DFT results

frankdicksonite (barium difluoride), external pressure of 10 GPa
functional: PBEsol+D3(BJ)
remark: doubtful
hole effective mass (harmonic mean over directions): 2.746 m_0

ordered Cd0.5Zn0.5Se (P-4m2), -2% strain applied along the [001] axis
functional: PBE+D3
atomic volume: 26 Å³/atom